Calculated properties

B–O bond scission via acidic hydrolysis with H3O⁺(aq) in the B(OH)2–OSi(OH)3 cluster model of borosilicate glass, associative pathway, 6 additional explicit waters, etchant concentration 1 mol/L by ωB97M-V/C-PCM//B3LYP-D4 (remark: this method missed its lab check; probably too high, as the hydronium must stay beside the bond) -> ΔG‡(25 °C, largest rise from reactants or any earlier minimum) 61.2 kJ mol⁻¹, per-bond log10 TST rate (rate in s⁻¹) for 1 M etchant at T = 25 °C 2.1
indium monophosphide (InP) (No. 216), P recoil, single 9.09 eV recoil event, 4 In nearest neighbours, 144-atom supercell at 0 K, initial velocity ~3° from [111] and 68° from the vector to one of those neighbours, aimed to miss the In atom 4.4 Å ahead by 2.2 Å by PBEsol on r²SCAN geometries (remark: not checked against measurements) -> trajectory maximum of E_pot − E_pot(perfect crystal) 7.14 eV
iridium monosilicide (IrSi) (No. 62), hafnium diffusion by exchange with a vacancy, substitutional on the Ir site, paired with an Ir vacancy, b < a < c setting by r2SCAN meta-GGA -> QTAIM charge of Hf in the ground-state configuration 1.74 e, magnetic moment of the hafnium atom in the minimum-energy configuration 0 μ_B, ΔV_rel (ground state) 2.8 Å³, shortest Hf–Si interatomic distance in the most stable configuration 2.59 Å, shortest Hf–Ir interatomic distance in the most stable configuration 2.73 Å
amorphous Ga-Zn oxide (Ga:Zn = 2:1), O atom (of a hydroxyl; neighbours Ga at 1.87 Å (which has 4 O), Ga at 2.03 Å (5 O); H at 0.971 Å; 0.97 Å from the defect) at interstitial H (charge -1; as a hydroxyl; nearest metals Ga at 2.4 Å, Ga at 2.6 Å, Ga at 2.8 Å, Ga at 2.9 Å and Ga at 3.1 Å) by LAK ΔSCF on r²SCAN geometries (remark: a learned potential made the glass; metals trap two of the electrons; without the cell's charged background, about 0.2 eV higher per unit of positive charge) -> core-electron binding energy shift ΔCEBE of O 1s from the O mean in the defect-free film 1.75 eV
Al2O3 on InGaZnO4 (both amorphous), Al atom (bonded to 3 O at 1.73 to 1.74 Å and 1 Cl at 2.18 Å; bonded to the added Cl; 3.9 Å into the amorphous Al2O3 from the interface) at an O vacancy with added Cl (charge +1; 2.1 Å into the amorphous Al2O3 from the interface) in a stack by r²SCAN ΔSCF on HSE06 geometries (remark: atoms' shifts narrowly missed their lab check; one small model of the interface; includes a wider rearrangement of the stack; the frozen core made Al's shifts 12% off in test molecules) -> defect-induced shift in the Al 2p binding energy of the same atom 0.75 eV
interstitial N at the coincidence interface of C54 TiSi2(001) with two sheets of graphene, one solute atom per 0.59 nm², matched at 1:4 surface cells, rotated by 0.1°, graphene strained by -2.8% and -3.4%, with a the shortest axis and c the longest by rev-vdW-DF2 (remark: the same calculation in r2SCAN missed its lab check; an idealized interface, with no sites tried inside the graphene; may depend strongly on the coverage; the fracture surfaces are metastable) -> Rice-Wang strengthening energy per solute atom (positive = strengthening, negative = embrittling), solute remaining on the TiSi2 surface -0.70 eV
reaction NH3* + I* → NH2* + HI* on Al/Cu-terminated θ-CuAl2(101) by harmonic transition-state theory on rev-vdW-DF2 (remark: this method missed its lab check on barriers; only an estimate, as no saddle converged) -> log10 of the forward rate coefficient in s⁻¹ per surface site at 200 °C, for unit coverages of the reactants -2.9, log10 of the forward rate coefficient in s⁻¹ per surface site at 300 °C, for unit coverages of the reactants -0.2, log10 of the forward rate coefficient in s⁻¹ per surface site at 400 °C, for unit coverages of the reactants 1.7, log10 k_b (s⁻¹ per site, unit coverages) at 300 °C 10.1
gaseous IrCp(CO)(PH3), name: carbonyl(cyclopentadienyl)(phosphine)iridium by G0W0@ωB97X-D3(BJ)//ωB97X-D3(BJ) (remark: not checked against measurements) -> binding energy of the occupied level numbered 19 from the HOMO, degenerate sets counted once 21.5 eV, binding energy of the occupied level numbered 20 from the HOMO, degenerate sets counted once 22.8 eV, binding energy of the occupied level numbered 21 from the HOMO, degenerate sets counted once 27.3 eV, binding energy of the occupied level numbered 22 from the HOMO, degenerate sets counted once 33.1 eV